First-principles data

formula	functional	density of states within about 0.2 eV of the Fermi level [states/eV per atom]
B27 TiSi	r2SCAN meta-GGA	0.277